Relaxed structures from a DFT study of these cases:
- a Si vacancy with added 2 H near the interface of amorphous SiO2 on amorphous InGaZnO4
- a Si vacancy near the interface of amorphous SiO2 on amorphous InGaZnO4

They can include metastable forms and reference structures, such as a clean host or a free molecule. Learned potentials proposed many of the starting structures, and made any amorphous part.

A periodic cell (Ga20H2In20O150Si34Zn20, charge +2, net moment 2 μB), relaxed in r2SCAN:
246
Lattice="11 0 0 0 11 0 0 0 26.3236" pbc="T T T"
O 6.872 4.582 0.009
Si 9.305 10.129 0.094
O 4.73 10.328 0.081
O 7.612 10.011 0.179
O 9.755 0.598 0.434
O 6.708 1.934 0.408
Zn 0.462 5.822 0.541
O 1.556 7.512 0.511
Zn 8.834 2.196 0.586
O 4.629 3.8 0.572
Ga 6.266 0.198 0.724
O 2.154 2.542 0.722
O 2.076 10.448 0.825
In 5.402 5.845 0.924
O 9.565 6.068 0.987
O 6.654 7.509 1.136
O 10.007 9.088 1.159
In 8.645 7.613 1.886
Ga 0.921 8.786 1.866
Zn 3.018 3.914 1.962
In 1.913 1.052 2.193
O 9.072 3.297 2.153
O 1.09 4.787 2.167
O 6.057 10.834 2.497
O 4.319 5.456 2.69
Zn 4.629 9.427 2.673
Ga 10.716 3.667 2.832
O 2.732 8.503 2.814
O 10.974 7.556 3.089
O 6.008 2.893 3.169
O 0.73 10.282 3.173
O 0.481 2.076 3.323
O 3.52 10.982 3.345
Zn 7.873 2.565 3.433
O 3.162 2.586 3.456
Zn 3.682 7.043 3.729
O 8.161 8.577 3.662
Ga 5.576 4.562 3.784
Zn 0.832 5.979 3.83
Zn 7.46 10.345 3.808
O 7.034 5.681 3.915
In 5.061 1.251 4.021
Ga 2.269 9.864 4.13
O 8.564 0.911 4.184
O 5.141 8.281 4.259
O 10.4 4.604 4.471
In 10.645 0.655 4.618
Zn 6.858 7.459 4.843
In 9.966 8.249 4.789
O 2.42 6.189 4.934
Ga 2.559 2.222 5.168
O 6.254 10.944 5.282
O 1.72 0.593 5.435
In 8.437 4.977 5.359
O 4.808 4.617 5.467
O 7.334 3.202 5.567
O 2.601 9.064 5.709
O 10.144 9.999 5.797
O 4.243 1.883 5.941
O 8.626 6.982 5.866
Zn 5.102 9.397 5.93
O 0.21 7.131 6.13
O 10.154 1.938 6.248
Zn 10.907 3.732 6.25
Ga 3.175 5.002 6.231
In 7.961 1.242 6.305
O 1.909 3.59 6.296
Ga 1.942 7.547 6.498
Ga 5.701 3.533 6.735
O 6.227 8.004 6.922
O 9.499 4.803 7.295
In 2.056 10.539 7.272
O 3.13 6.42 7.415
Ga 9.973 6.694 7.472
O 4.257 10.182 7.525
O 6.206 1.874 7.567
Ga 4.587 1.002 7.692
O 6.62 4.917 7.708
Zn 9.909 9.968 7.72
O 4.093 3.954 7.948
O 7.92 10.68 7.855
Zn 5.421 6.54 8.046
Ga 7.461 8.835 8.007
Zn 10.515 1.754 8.233
O 1.656 8.649 8.201
O 9.195 8.204 8.278
O 0.342 0.024 8.437
O 2.82 1.307 8.352
O 8.632 2.194 8.39
Ga 2.493 3.125 8.477
Ga 8.024 3.973 8.586
O 0.66 3.304 8.791
O 0.347 6.235 8.773
Ga 7.106 1.187 9.251
In 2.27 6.987 9.388
O 4.421 7.561 9.429
O 5.178 0.641 9.622
Ga 10.793 4.729 9.621
O 6.801 8.888 9.74
In 4.763 9.577 9.659
O 6.828 3.08 9.889
Zn 5.089 3.947 9.891
O 8.951 4.918 9.925
Zn 0.883 9.602 9.899
O 3.261 3.13 10.303
O 6.093 5.691 10.607
O 2.85 10.1 10.666
In 3.109 1.131 10.779
O 3.226 5.805 10.808
O 10.224 10.152 10.755
O 7.735 0.494 10.911
O 1.332 8.039 11.122
In 8.311 9.398 11.058
Ga 7.847 5.72 11.21
Ga 4.74 6.764 11.224
O 0.538 4.911 11.318
O 9.73 2.43 11.371
Ga 10.438 0.754 11.641
Zn 2.421 4.263 11.612
O 8.697 7.285 11.692
O 1.192 1.355 11.819
In 7.707 2.482 11.79
O 4.728 8.555 11.943
O 5.599 2.597 12.178
In 0.347 6.775 12.421
Zn 10.61 3.708 12.53
O 7.679 4.532 12.644
In 2.636 8.977 12.605
O 3.571 1.099 12.933
O 4.687 5.934 13.214
O 7.412 9.188 13.313
Ga 5.584 9.436 13.338
O 9.822 10.897 13.297
O 5.943 0.259 13.423
Si 5.041 1.625 13.39
O 2.561 4.312 13.5
O 2.243 6.998 13.507
In 5.863 4.261 13.605
O 10.263 5.424 13.593
Zn 8.571 7.668 13.611
O 10.45 8.289 13.636
O 1.312 10.192 13.799
In 1.704 1.445 13.894
Zn 7.874 0.08 13.953
O 8.222 1.986 13.998
Si 3.183 5.733 13.961
O 10.883 2.57 14.07
Si 10.756 9.803 14.096
O 4.096 9.223 14.44
O 5.169 2.617 14.648
Si 9.493 2.453 14.908
Si 9.777 5.364 15.122
O 8.566 6.522 15.189
O 9.136 3.937 15.475
O 3.531 5.726 15.549
O 10.253 9.932 15.649
O 2.194 1.667 15.813
O 6.456 4.889 15.913
H 7.979 6.715 15.966
Si 4.148 9.6 16.043
O 10.965 5.711 16.131
O 5.36 10.665 16.142
O 9.782 1.478 16.163
O 7.849 10.815 16.375
O 2.8 10.233 16.638
Si 9.471 10.965 16.623
O 6.952 4.341 16.862
O 4.614 8.319 16.889
Si 2.46 0.782 17.106
O 4.235 3.672 17.077
Si 3.57 5.13 17.055
Si 6.458 0.21 17.185
O 6.979 7.155 17.242
O 6.218 1.792 17.38
O 2.061 5.077 17.638
Si 0.51 5.535 17.639
Si 5.452 7.383 17.887
H 7.635 7.369 17.916
O 3.722 1.305 18.001
Si 4.838 2.47 17.96
O 4.577 6.037 17.971
O 1.195 0.78 18.103
O 9.836 10.703 18.159
O 0.396 7.011 18.295
O 10.566 4.502 18.45
O 6.426 10.48 18.625
Si 10.877 0.648 19.004
O 10.076 2.036 19.211
O 5.832 8.045 19.32
O 5.255 3.046 19.414
O 2.51 8.049 19.543
Si 10.335 3.534 19.736
Si 1.044 7.372 19.724
Si 5.839 9.602 19.858
O 4.28 9.896 20.175
O 0.249 0.019 20.427
O 3.1 4.1 20.426
O 0.09 8.406 20.51
O 1.211 6.008 20.558
O 0.656 3.473 20.652
Si 4.668 3.853 20.677
O 9.1 4.07 20.655
O 5.314 5.335 20.847
Si 3.28 8.78 20.782
Si 1.724 4.581 21.096
O 6.652 9.845 21.214
Si 0.58 9.727 21.328
O 4.034 7.629 21.646
O 2.162 9.558 21.65
O 4.907 3.008 22.028
Si 5.013 6.399 22.037
Si 8.797 3.975 22.25
O 6.456 6.996 22.407
O 7.496 3.063 22.507
O 1.877 4.728 22.688
O 10.822 9.848 22.723
O 8.88 8.07 22.826
Si 6.727 10.399 22.764
O 6.045 0.859 22.889
O 8.527 5.439 22.944
Si 6.075 2.458 23.001
O 10.133 3.435 22.983
O 8.316 10.632 23.036
Si 7.842 6.9 23.197
O 4.344 5.569 23.284
Si 9.411 9.507 23.394
O 6.085 9.384 23.821
Si 2.901 5.073 23.88
O 5.757 2.932 24.521
Si 10.547 3.463 24.556
O 2.361 6.365 24.714
O 0.718 2.38 24.816
O 2.958 3.713 24.775
O 7.571 6.928 24.808
O 9.656 9.467 24.98
O 2.964 0.94 25.136
O 10.885 4.957 25.146
O 2.821 9.112 25.074
O 9.109 3.202 25.305
Si 2.227 2.393 25.424
In 8.698 5.295 25.642
In 6.194 8.48 25.625
Si 2.753 7.597 25.697
Si 3.132 10.495 25.903
Si 5.934 3.252 26.096
O 4.311 7.31 26.17

A periodic cell (Ga20H2In20O150Si34Zn20, charge +1, net moment 1 μB), relaxed in r2SCAN:
246
Lattice="11 0 0 0 11 0 0 0 26.3236" pbc="T T T"
O 4.789 10.314 0.017
Si 9.335 10.097 0.07
O 7.643 9.988 0.159
O 9.793 0.566 0.397
O 6.746 1.91 0.444
O 1.565 7.509 0.513
Zn 8.866 2.154 0.603
O 4.655 3.768 0.578
Zn 0.475 5.811 0.555
Ga 6.299 0.169 0.734
O 2.178 2.544 0.72
O 2.147 10.463 0.826
In 5.415 5.819 0.919
O 9.572 6.057 0.974
O 6.66 7.487 1.131
O 10.022 9.058 1.143
In 8.648 7.594 1.884
Ga 0.922 8.749 1.897
Zn 3.015 3.908 1.979
O 9.053 3.291 2.139
In 1.926 1.047 2.192
O 1.085 4.779 2.178
O 6.051 10.797 2.494
O 4.304 5.446 2.675
Zn 4.626 9.405 2.722
Ga 10.696 3.664 2.824
O 2.716 8.488 2.838
O 10.951 7.533 3.092
O 5.982 2.879 3.158
O 0.725 10.268 3.158
O 0.448 2.057 3.281
O 3.146 2.547 3.436
Zn 7.849 2.572 3.428
O 3.526 10.96 3.36
O 8.147 8.569 3.646
Zn 3.671 7.02 3.749
Ga 5.557 4.549 3.787
Zn 7.456 10.338 3.82
O 7.011 5.678 3.897
Zn 0.812 5.96 3.864
In 5.05 1.243 4.042
Ga 2.254 9.874 4.148
O 8.541 0.917 4.165
O 5.128 8.261 4.292
O 10.341 4.615 4.434
In 10.622 0.656 4.604
In 9.943 8.245 4.788
Zn 6.846 7.455 4.851
O 2.398 6.2 4.953
Ga 2.53 2.216 5.16
O 6.249 10.932 5.289
O 1.69 0.575 5.422
O 4.768 4.608 5.444
In 8.39 4.973 5.364
O 7.291 3.196 5.556
O 2.606 9.077 5.723
O 10.082 10.008 5.776
O 4.201 1.843 5.944
O 8.599 6.982 5.854
Zn 5.094 9.393 5.972
O 1.805 3.616 6.13
O 0.197 7.154 6.127
O 10.123 1.931 6.234
Zn 10.861 3.731 6.208
In 7.938 1.253 6.305
Ga 3.127 4.967 6.263
Ga 1.94 7.555 6.491
Ga 5.623 3.538 6.756
O 6.213 8.008 6.961
O 9.483 4.805 7.264
In 2.056 10.553 7.289
O 3.155 6.462 7.404
Ga 9.963 6.692 7.466
O 6.165 1.886 7.574
O 4.249 10.17 7.571
Ga 4.568 0.989 7.741
O 6.563 4.922 7.693
Zn 9.9 9.974 7.708
O 3.933 3.967 7.802
O 7.892 10.688 7.872
Zn 5.319 6.531 8.017
Ga 7.446 8.832 8.056
Zn 10.507 1.782 8.229
O 1.637 8.667 8.209
O 9.193 8.212 8.262
O 0.322 0.041 8.418
O 2.812 1.304 8.397
O 8.612 2.216 8.36
Ga 2.521 3.116 8.6
Ga 7.959 3.984 8.577
O 0.344 6.223 8.743
O 0.681 3.31 8.832
Ga 7.109 1.171 9.237
In 2.253 7.007 9.383
O 4.429 7.538 9.489
Ga 10.758 4.738 9.613
O 5.19 0.63 9.656
In 4.785 9.556 9.746
O 6.841 8.887 9.806
O 6.843 3.063 9.893
O 8.911 4.979 9.851
Zn 0.911 9.64 9.93
O 3.313 3.123 10.379
Zn 5.168 3.822 10.437
O 2.879 10.113 10.729
O 3.154 5.749 10.754
O 6.096 5.651 10.821
O 10.294 10.239 10.813
O 7.745 0.504 10.889
In 3.143 1.123 10.917
O 1.342 8.056 11.118
In 8.377 9.445 11.109
Ga 7.907 5.767 11.227
O 0.392 4.976 11.344
Ga 4.656 6.696 11.287
O 9.766 2.475 11.35
Zn 2.24 4.276 11.565
Ga 10.542 0.845 11.708
O 8.853 7.287 11.699
In 7.751 2.443 11.773
O 1.251 1.54 11.883
O 4.706 8.479 12.023
O 5.669 2.696 12.208
In 0.172 6.896 12.366
Zn 10.299 3.898 12.581
O 7.879 4.475 12.585
In 2.629 8.931 12.689
O 3.597 1.33 13.032
O 4.442 5.61 13.102
O 7.509 9.304 13.183
O 9.868 0.043 13.325
O 5.922 0.291 13.442
Si 5.114 1.724 13.446
Ga 5.644 9.344 13.425
O 2.281 4.164 13.51
O 2.14 6.877 13.485
In 6.082 4.419 13.708
O 10.163 5.594 13.684
Zn 8.551 7.696 13.709
O 10.397 8.414 13.651
O 1.349 10.217 13.724
Zn 7.885 0.134 13.903
In 1.767 2.021 13.915
Si 3.016 5.573 13.948
O 8.163 2.046 14.024
O 6.747 6.619 14.007
O 10.756 2.778 14.129
Si 10.81 9.918 14.078
O 5.822 7.45 14.445
O 4.042 9.38 14.443
O 5.314 2.754 14.675
Si 9.377 2.587 14.965
Si 9.776 5.439 15.233
O 8.915 4.082 15.493
O 3.381 5.583 15.534
O 8.844 6.768 15.56
O 10.373 10.098 15.647
O 2.186 1.813 15.856
Si 4.158 9.708 16.041
O 0.103 5.438 16.124
O 5.393 10.751 16.149
O 9.7 1.623 16.225
H 8.069 6.744 16.167
O 7.905 10.806 16.362
Si 9.516 0.06 16.609
O 2.845 10.36 16.697
O 4.682 8.403 16.832
Si 2.501 0.918 17.126
O 4.554 3.824 17.093
Si 3.529 5.062 17.06
Si 6.531 0.229 17.177
O 6.641 6.601 17.156
O 6.357 1.82 17.398
O 2.068 4.702 17.669
Si 0.588 5.36 17.651
H 6.925 5.847 17.688
Si 5.311 7.331 17.841
O 3.794 1.464 17.965
Si 4.997 2.536 17.956
O 4.195 6.185 18.032
O 9.906 10.765 18.134
O 1.263 0.916 18.168
O 0.63 6.887 18.199
O 10.526 4.504 18.52
O 6.483 10.49 18.612
Si 10.926 0.678 19.021
O 5.842 8.028 19.213
O 10.08 2.026 19.306
O 5.377 3.041 19.45
O 2.617 8.09 19.497
Si 1.193 7.329 19.64
Si 10.322 3.532 19.801
Si 5.903 9.562 19.804
O 4.364 9.908 20.183
O 0.19 8.338 20.41
O 0.286 10.968 20.41
O 3.13 3.931 20.454
O 1.408 5.991 20.505
O 0.652 3.501 20.699
Si 4.71 3.797 20.7
O 9.086 4.067 20.717
O 5.273 5.315 20.838
Si 3.352 8.793 20.765
Si 1.792 4.546 21.092
O 6.727 9.756 21.17
Si 0.627 9.656 21.271
O 4.091 7.638 21.641
O 2.208 9.538 21.625
Si 5.034 6.385 22.034
O 4.969 2.98 22.061
Si 8.818 3.932 22.312
O 6.505 6.925 22.374
O 7.545 2.99 22.572
O 1.923 4.736 22.682
O 10.861 9.733 22.667
Si 6.779 10.325 22.715
O 6.087 0.784 22.846
O 8.918 7.996 22.83
Si 6.114 2.379 23.025
O 10.173 3.403 23.009
O 8.534 5.377 23.045
O 8.367 10.569 22.994
Si 7.854 6.859 23.221
O 4.377 5.578 23.3
Si 9.455 9.442 23.367
O 6.142 9.309 23.775
Si 2.929 5.082 23.887
O 5.774 2.821 24.548
Si 10.589 3.437 24.581
O 2.374 6.374 24.709
O 0.765 2.358 24.816
O 2.989 3.722 24.779
O 7.569 6.918 24.824
O 9.7 9.44 24.955
O 3.017 0.947 25.127
O 2.842 9.112 25.073
O 10.924 4.934 25.16
O 9.153 3.172 25.329
Si 2.272 2.393 25.428
In 8.715 5.265 25.636
In 6.196 8.472 25.622
Si 2.765 7.599 25.702
Si 3.179 10.498 25.893
Si 5.957 3.21 26.109
O 4.318 7.299 26.175
O 6.88 4.557 26.296

A periodic cell (Ga20H2In20O150Si34Zn20), relaxed in r2SCAN:
246
Lattice="11 0 0 0 11 0 0 0 26.3236" pbc="T T T"
O 4.794 10.322 0.01
Si 9.338 10.1 0.067
O 7.646 9.992 0.152
O 9.789 0.572 0.393
O 6.744 1.915 0.431
O 1.565 7.514 0.514
Zn 8.862 2.157 0.62
O 4.657 3.776 0.569
Zn 0.476 5.814 0.565
Ga 6.303 0.174 0.731
O 2.186 2.549 0.72
O 2.155 10.476 0.823
In 5.418 5.821 0.926
O 9.573 6.063 0.972
O 6.663 7.489 1.135
O 10.022 9.061 1.139
In 8.654 7.597 1.893
Ga 0.924 8.748 1.909
Zn 3.007 3.916 1.988
O 9.036 3.302 2.146
In 1.93 1.052 2.196
O 1.08 4.782 2.181
O 6.059 10.797 2.488
O 4.298 5.448 2.673
Zn 4.634 9.407 2.734
Ga 10.685 3.669 2.826
O 2.715 8.493 2.838
O 5.973 2.882 3.143
O 10.943 7.533 3.092
O 0.73 10.272 3.153
O 0.427 2.051 3.254
O 3.136 2.545 3.429
O 3.535 10.961 3.357
Zn 7.844 2.586 3.454
O 8.147 8.574 3.645
Ga 5.551 4.548 3.788
Zn 3.668 7.025 3.757
Zn 7.46 10.343 3.822
O 7.002 5.68 3.894
Zn 0.799 5.96 3.885
In 5.055 1.246 4.045
O 8.545 0.917 4.165
Ga 2.257 9.886 4.153
O 5.128 8.261 4.295
O 10.328 4.62 4.428
In 10.628 0.662 4.607
In 9.939 8.248 4.797
O 2.396 6.209 4.95
Zn 6.844 7.458 4.864
Ga 2.541 2.225 5.167
O 6.248 10.928 5.283
O 1.702 0.58 5.411
O 4.756 4.609 5.438
In 8.374 4.976 5.375
O 7.289 3.186 5.529
O 2.603 9.081 5.722
O 8.592 6.986 5.845
O 10.1 10.011 5.775
O 4.215 1.861 5.939
Zn 5.096 9.394 5.987
O 1.795 3.636 6.089
O 0.196 7.147 6.121
O 10.132 1.935 6.231
Zn 10.859 3.737 6.212
In 7.946 1.258 6.31
Ga 3.117 4.976 6.268
Ga 1.933 7.567 6.505
Ga 5.595 3.526 6.755
O 6.22 8.007 6.96
O 9.488 4.81 7.244
In 2.063 10.56 7.295
O 3.153 6.472 7.401
Ga 9.973 6.686 7.475
O 6.163 1.88 7.566
O 4.247 10.168 7.574
O 6.563 4.916 7.66
Zn 9.91 9.977 7.714
Ga 4.571 0.979 7.769
O 3.916 3.97 7.795
O 7.9 10.688 7.859
Zn 5.325 6.533 8.037
Ga 7.45 8.834 8.061
Zn 10.509 1.793 8.242
O 9.2 8.214 8.243
O 1.627 8.672 8.204
O 8.611 2.223 8.342
O 0.327 0.053 8.409
O 2.814 1.316 8.372
Ga 2.53 3.115 8.638
Ga 7.944 3.986 8.58
O 0.355 6.217 8.738
O 0.685 3.323 8.832
Ga 7.11 1.173 9.234
In 2.259 7.021 9.392
O 4.431 7.543 9.491
Ga 10.754 4.744 9.629
O 5.196 0.626 9.659
O 8.905 5.009 9.813
O 6.862 8.891 9.809
In 4.804 9.551 9.815
O 6.836 3.061 9.875
Zn 0.93 9.667 9.954
O 3.316 3.122 10.4
Zn 5.179 3.827 10.486
O 3.16 5.739 10.734
O 2.878 10.145 10.744
O 6.104 5.656 10.796
O 10.313 10.276 10.814
O 7.75 0.503 10.87
In 3.169 1.141 11.006
O 1.351 8.066 11.116
In 8.403 9.45 11.129
Ga 7.914 5.807 11.214
O 9.775 2.491 11.316
Ga 4.66 6.685 11.32
O 0.365 4.994 11.361
Zn 2.216 4.3 11.569
O 8.908 7.304 11.648
Ga 10.561 0.879 11.724
In 7.757 2.433 11.76
O 1.267 1.577 11.914
O 4.7 8.495 11.997
O 5.689 2.704 12.196
In 0.144 6.931 12.365
O 7.96 4.462 12.519
Zn 10.181 3.964 12.582
In 2.639 8.938 12.711
O 3.608 1.418 13.1
O 4.435 5.63 13.073
O 7.533 9.33 13.142
O 9.864 0.078 13.322
O 5.902 0.309 13.5
Si 5.154 1.774 13.476
O 2.271 4.219 13.512
O 2.136 6.909 13.487
Ga 5.67 9.201 13.487
O 10.355 8.44 13.645
In 6.162 4.535 13.718
O 10.14 5.657 13.72
Zn 8.526 7.671 13.749
O 1.331 10.215 13.707
O 6.852 6.592 13.803
Zn 7.85 0.147 13.876
In 1.758 2.128 13.937
Si 3.028 5.614 13.943
O 8.159 2.06 14.005
O 10.726 2.82 14.1
Si 10.792 9.937 14.068
O 5.918 7.529 14.452
O 4.018 9.378 14.452
O 5.387 2.854 14.659
Si 9.361 2.612 14.952
Si 9.779 5.463 15.274
O 8.898 4.105 15.482
O 3.413 5.62 15.525
O 10.366 10.121 15.64
O 8.918 6.8 15.685
O 2.13 2.034 15.899
H 6.285 7.295 15.866
Si 4.045 9.753 16.044
O 0.139 5.373 16.121
O 9.683 1.642 16.211
O 5.372 10.674 16.204
H 8.153 6.8 16.308
O 7.893 10.81 16.371
Si 9.501 0.079 16.597
O 2.738 10.537 16.554
O 6.545 7.109 16.837
Si 3.584 5.086 17.046
O 4.294 8.483 16.996
Si 2.452 1.054 17.104
O 4.558 3.811 17.053
Si 6.517 0.209 17.187
O 6.336 1.802 17.378
Si 0.623 5.346 17.646
O 2.128 4.756 17.688
Si 5.264 7.448 17.779
Si 4.996 2.548 17.937
O 3.771 1.498 17.962
O 4.324 6.157 18.011
O 9.906 10.79 18.122
O 1.23 1.02 18.169
O 0.613 6.876 18.198
O 10.584 4.471 18.527
O 6.493 10.521 18.65
Si 10.91 0.705 19.017
O 5.84 8.045 19.189
O 10.037 2.025 19.358
O 5.372 3.048 19.435
O 2.61 8.051 19.515
Si 1.173 7.314 19.64
Si 10.333 3.532 19.817
Si 5.899 9.56 19.805
O 4.356 9.896 20.194
O 0.177 8.338 20.403
O 0.307 10.966 20.384
O 3.134 3.956 20.456
O 1.361 5.979 20.52
O 0.662 3.474 20.723
Si 4.716 3.807 20.685
O 9.111 4.106 20.732
Si 3.349 8.775 20.767
O 5.288 5.315 20.854
Si 1.788 4.543 21.097
O 6.715 9.743 21.182
Si 0.625 9.656 21.253
O 2.2 9.522 21.623
O 4.09 7.631 21.657
O 4.971 2.978 22.046
Si 5.041 6.383 22.041
Si 8.824 3.944 22.317
O 6.508 6.931 22.39
O 7.549 3 22.564
O 10.852 9.751 22.648
O 1.93 4.742 22.687
Si 6.771 10.325 22.717
O 6.09 0.791 22.843
O 8.925 8 22.834
Si 6.116 2.387 23.012
O 10.171 3.407 23.022
O 8.36 10.571 22.998
O 8.536 5.381 23.07
Si 7.859 6.868 23.231
O 4.387 5.578 23.314
Si 9.457 9.451 23.362
O 6.134 9.319 23.785
Si 2.935 5.086 23.89
O 5.775 2.831 24.536
Si 10.592 3.44 24.592
O 2.379 6.378 24.713
O 0.769 2.359 24.82
O 2.992 3.725 24.779
O 7.578 6.934 24.834
O 9.713 9.452 24.949
O 3.023 0.953 25.122
O 2.845 9.116 25.075
O 10.931 4.936 25.167
O 9.159 3.175 25.344
Si 2.277 2.397 25.429
In 8.718 5.269 25.636
In 6.196 8.476 25.628
Si 2.767 7.604 25.706
Si 3.184 10.505 25.892
Si 5.958 3.217 26.099
O 4.319 7.304 26.182
O 6.88 4.565 26.285

A periodic cell (Ga20H2In20O150Si34Zn20, charge +3, net moment 1 μB), relaxed in r2SCAN:
246
Lattice="11 0 0 0 11 0 0 0 26.3236" pbc="T T T"
O 6.861 4.577 0.015
Si 9.286 10.139 0.098
O 7.592 10.009 0.189
O 4.673 10.312 0.162
O 6.691 1.933 0.41
O 9.732 0.597 0.493
Zn 0.448 5.812 0.525
O 1.537 7.497 0.508
Zn 8.815 2.203 0.575
O 4.615 3.794 0.578
Ga 6.242 0.198 0.713
O 2.119 2.536 0.741
O 2.004 10.431 0.842
In 5.387 5.841 0.909
O 9.552 6.057 0.993
O 6.633 7.51 1.138
O 9.993 9.084 1.149
Ga 0.887 8.799 1.824
In 8.627 7.608 1.872
Zn 3.013 3.907 1.951
In 1.868 1.052 2.208
O 9.078 3.301 2.153
O 1.082 4.789 2.174
O 6.035 10.87 2.499
Zn 4.605 9.449 2.613
O 4.309 5.458 2.688
Ga 10.712 3.677 2.842
O 2.718 8.497 2.781
O 10.961 7.578 3.088
O 6.002 2.905 3.185
O 0.694 10.282 3.212
O 0.472 2.095 3.391
Zn 7.862 2.582 3.409
O 3.475 10.983 3.356
O 3.151 2.589 3.463
O 8.151 8.599 3.642
Zn 3.689 7.054 3.698
Ga 5.567 4.577 3.784
Zn 0.827 6.004 3.801
Zn 7.451 10.364 3.77
O 7.02 5.703 3.914
In 5.023 1.264 3.999
Ga 2.256 9.808 4.094
O 8.561 0.941 4.191
O 5.125 8.313 4.234
O 10.402 4.609 4.49
In 10.626 0.655 4.647
Zn 6.85 7.492 4.824
In 9.954 8.291 4.777
O 2.407 6.231 4.918
Ga 2.533 2.234 5.172
In 8.433 5.003 5.334
O 6.246 10.955 5.265
O 1.637 0.653 5.505
O 4.8 4.62 5.471
O 7.332 3.222 5.594
O 2.586 9.095 5.71
O 10.015 10.045 5.821
O 4.218 1.868 5.938
O 8.626 7.008 5.852
Zn 5.076 9.407 5.912
O 0.206 7.2 6.131
Ga 3.157 5.033 6.18
In 7.859 1.2 6.255
O 1.913 3.621 6.3
Zn 10.918 3.783 6.28
O 10.082 1.984 6.367
Ga 1.946 7.57 6.509
Ga 5.709 3.558 6.75
O 6.22 8.033 6.907
O 9.502 4.856 7.281
In 2.061 10.552 7.285
O 3.137 6.417 7.404
Ga 9.97 6.747 7.459
O 4.255 10.189 7.524
O 6.207 1.869 7.568
Ga 4.568 1.013 7.675
O 6.63 4.958 7.699
Zn 9.893 10.001 7.757
O 7.88 10.738 7.901
O 4.157 3.94 7.983
Zn 5.391 6.549 8.004
Ga 7.438 8.856 8.015
O 1.681 8.661 8.212
Zn 10.613 1.777 8.32
O 8.731 2.3 8.31
O 9.175 8.24 8.275
O 2.813 1.327 8.365
O 0.347 0.028 8.457
Ga 2.542 3.159 8.501
Ga 8.073 4.079 8.525
O 0.7 3.358 8.79
O 0.35 6.271 8.758
Ga 7.028 1.083 9.259
In 2.28 6.991 9.4
O 4.44 7.53 9.428
O 5.155 0.631 9.619
Ga 10.818 4.776 9.634
O 6.791 8.916 9.743
In 4.743 9.554 9.67
O 6.962 3.004 9.815
Zn 5.164 3.879 9.922
O 8.971 4.952 9.915
Zn 0.886 9.578 9.927
O 3.299 3.127 10.319
O 6.088 5.604 10.628
O 2.854 10.086 10.664
O 10.215 10.138 10.739
In 3.09 1.121 10.771
O 3.207 5.819 10.833
O 7.741 0.474 10.891
O 1.345 8.028 11.144
In 8.305 9.381 11.092
Ga 7.853 5.705 11.218
Ga 4.751 6.728 11.23
O 9.768 2.402 11.327
O 0.559 4.907 11.325
Zn 2.449 4.252 11.626
Ga 10.457 0.722 11.656
O 8.628 7.291 11.703
O 1.204 1.33 11.819
In 7.758 2.437 11.792
O 4.75 8.536 11.932
O 5.639 2.607 12.114
Zn 10.615 3.695 12.516
In 0.42 6.747 12.477
O 7.733 4.491 12.625
In 2.662 8.97 12.622
O 3.589 1.12 12.9
O 4.718 5.914 13.208
Si 5.069 1.63 13.333
O 7.428 9.19 13.341
Ga 5.601 9.433 13.328
O 9.823 10.873 13.291
O 5.964 0.261 13.37
O 2.572 4.314 13.509
O 2.291 6.998 13.533
In 5.921 4.26 13.597
O 10.272 5.411 13.59
Zn 8.582 7.657 13.627
O 10.463 8.272 13.624
O 1.32 10.183 13.795
In 1.728 1.433 13.898
Zn 7.868 0.062 14.032
O 8.245 1.966 13.984
O 10.899 2.551 14.045
Si 3.221 5.72 13.975
Si 10.765 9.787 14.093
O 4.112 9.231 14.426
O 5.21 2.613 14.595
Si 9.517 2.437 14.898
Si 9.791 5.35 15.124
O 8.572 6.499 15.191
O 9.153 3.918 15.464
O 3.574 5.715 15.555
O 10.255 9.909 15.643
O 2.224 1.655 15.81
O 6.465 4.869 15.907
H 7.992 6.699 15.976
Si 4.171 9.593 16.038
O 9.812 1.458 16.145
O 10.982 5.699 16.125
O 5.383 10.662 16.124
O 7.862 10.82 16.359
O 2.823 10.22 16.636
Si 9.49 10.951 16.621
O 6.972 4.322 16.851
O 4.651 8.306 16.867
Si 2.478 0.768 17.107
O 4.248 3.66 17.075
Si 3.589 5.121 17.064
Si 6.468 0.206 17.184
O 7.004 7.135 17.248
O 6.227 1.787 17.38
O 2.076 5.077 17.632
Si 0.522 5.527 17.639
H 7.658 7.321 17.933
Si 5.475 7.373 17.884
O 3.736 1.292 18.005
Si 4.847 2.462 17.968
O 4.596 6.03 17.976
O 1.201 0.766 18.089
O 9.845 10.692 18.156
O 0.396 7.001 18.296
O 10.578 4.489 18.442
O 6.433 10.47 18.619
Si 10.887 0.641 19
O 10.083 2.027 19.199
O 5.845 8.04 19.316
O 5.259 3.044 19.42
O 2.506 8.034 19.547
Si 10.339 3.524 19.73
Si 1.037 7.363 19.729
Si 5.838 9.595 19.855
O 4.277 9.882 20.162
O 0.261 0.016 20.422
O 3.1 4.115 20.415
O 0.085 8.404 20.51
O 0.659 3.461 20.649
O 9.101 4.061 20.646
O 1.194 6.001 20.569
Si 4.665 3.856 20.677
Si 3.277 8.77 20.78
O 5.322 5.332 20.86
Si 1.72 4.574 21.093
O 6.638 9.841 21.22
Si 0.581 9.724 21.326
O 4.032 7.623 21.651
O 2.162 9.549 21.652
O 4.887 3.009 22.031
Si 5.01 6.395 22.046
Si 8.79 3.973 22.238
O 6.447 7.001 22.428
O 7.482 3.074 22.502
O 1.876 4.705 22.688
O 10.816 9.855 22.72
O 8.876 8.076 22.839
Si 6.713 10.405 22.765
O 6.033 0.865 22.887
O 8.529 5.44 22.938
Si 6.062 2.463 22.995
O 10.121 3.426 22.978
O 8.303 10.637 23.034
Si 7.844 6.898 23.195
O 4.337 5.563 23.294
Si 9.406 9.52 23.39
O 6.063 9.408 23.84
Si 2.894 5.059 23.88
O 5.744 2.934 24.519
Si 10.531 3.452 24.549
O 2.345 6.35 24.715
O 0.696 2.367 24.828
O 2.938 3.704 24.792
O 7.574 6.923 24.812
O 9.648 9.503 24.98
O 10.868 4.945 25.146
O 2.795 9.107 25.09
O 2.94 0.928 25.173
O 9.089 3.194 25.297
Si 2.203 2.387 25.437
In 8.688 5.287 25.636
In 6.193 8.462 25.612
Si 2.736 7.583 25.692
Si 3.089 10.481 25.932
Si 5.918 3.25 26.091
O 4.296 7.305 26.166
